With SevenNet-0 (machine-learned potential), we obtain for tetragonal barium manganese antimonide BaMnSb₂ (space group I4/mmm, no. 139) (uniaxially strained by -0.75% along [110]) an energy relative to the unstrained cell of 0.261 meV/atom and a uniaxial stress, positive in tension of -0.361 GPa.

Calculations on rhombohedral Bi₂Sb₂S₃Te₃ (space group R3m, no. 160) with DFT (LDA) yield a bulk modulus of 44 GPa.